Calculated properties

Calculations on Ta impurity in HfC (hafnium monocarbide) (Fm$\bar{3}$m, cubic) (element-rich limits at μ$_{i}$ = μ$_{i}$(pure element) or where a vacancy formation energy reaches zero, other compounds neglected) with PBEsol on r2SCAN geometries (remark: the same calculation in r2SCAN missed its lab check) yield an equilibrium E$_{a}$ for Hf-vacancy-assisted diffusion from the ground-state site, Hf-rich of 14.47 eV and an activation energy for Hf-vacancy-mediated diffusion at equilibrium under C-rich conditions, referenced to the most stable site of 13.25 eV.